Calculated properties

Within r2SCAN+D3(BJ), alpha-As₂Te₃ is found to have a ΔH_f of 0.00 eV atom⁻¹. Experiment gives As2Te3 (C2/m) a formation enthalpy of -9 kcal/mol (298 K).
Within r2SCAN+D3(BJ), trigonal AgAlTe₂ (space group P3m1) is found to have a ΔH_f of -0.28 eV atom⁻¹.
trigonal KGaPH (space group P3m1) was studied in DFT (LDA), where its ΔH_f equals -0.46 eV atom⁻¹.
Within DFT (LDA), monoclinic ordered AgBS₁.₅Se₀.₅ (space group C2) is found to have a ΔH_f of -0.32 eV atom⁻¹.
monoclinic SrSnHgO₂Cl₂ (space group Cm) was studied in PBEsol+D3(BJ) (remark: doubtful: it includes the strain energy of another functional's geometry), where its ΔH_f equals -1.66 eV atom⁻¹.
tetragonal MgNiIn (space group I4mm) was studied in DFT (LDA) (remark: doubtful: it includes the strain energy of another functional's geometry), where its ΔH_f equals -0.16 eV atom⁻¹.
CrMn2Ru (space group Fm-3m) was studied in r2SCAN+rVV10 (remark: doubtful: it includes the strain energy of another functional's geometry), where its ΔH_f equals 0.32 eV atom⁻¹.
orthorhombic ordered Sr₀.₅Ca₀.₅Mg₂SiSn (space group Amm2) was studied in BEEF-vdW, where its ΔH_f equals -0.30 eV atom⁻¹.
Within r2SCAN+rVV10, Ga2Al3P5 (space group Imm2) (remark: doubtful: it includes the strain energy of another functional's geometry) is found to have a ΔH_f of -0.64 eV atom⁻¹.
NaLiO2 (space group P63/mmc) was studied in RPA@r2SCAN, where its ΔH_f equals -1.48 eV atom⁻¹.
SnSi3Ge4 (space group R3m) was studied in BLYP, where its ΔH_f equals 0.08 eV atom⁻¹.
cubic Mn₂RuSn (space group F-43m) was studied in DFT-PBEsol (remark: doubtful), where its ΔH_f equals 0.02 eV atom⁻¹.